DFT results

Q: What does HSE06 give for Ta2MoN3 (space group #155) (uniaxial strain ε = -1% along [0001])?
A: The minimum optical phonon frequency ω_min at the Γ point (imaginary modes negative) is 186.8 cm⁻¹.

Task: estimate the r2SCAN result for In2BNAs2 (space group P3m1).
Answer: minimum optical phonon frequency ω_min at the Γ point (imaginary modes negative) 36.71 cm⁻¹